Computed values

When interstitial H in SbS2 in C2/m is calculated with r2SCAN+rVV10, against HSE06's band edges, the donor ionization energy ΔE_D from the conduction band edge is 1.01 eV, the acceptor transition level relative to the valence band maximum is 0.71 eV, the deepest defect level measured from the nearest band edge is 0.71 eV and the defect formation energy of interstitial hydrogen in the +1 charge state for E_F at the top of the valence band is 0.46 eV.
When tetragonal NaLi5O3 in P4/nmm is calculated with r2SCAN meta-GGA, the energy relative to competing phases is 7 meV per atom.